Simulation summary

[HSE06 hybrid DFT] (112̄0)-oriented CoRu₂ surface (P6̄m2, #187), 6.6 Å film: electronic density of states near the Fermi level (within about 0.2 eV) = 0.526 states/eV per atom, near-EF spin polarization = -4.95 %, maximum local spin moment = 2.239 μB
[HSE06 hybrid DFT] (112̄0)-oriented GaZnPdCa surface (R3m, #160), 6.5 Å film: electronic density of states near the Fermi level (within about 0.2 eV) = 0.326 states/eV per atom